Computed values

Compound, Case, Theory, dNN(Pd–Si) at q = -3 [angstrom]
zircon (ZrSiO4), Pd interstitial (Pd_i), HSE, 2.22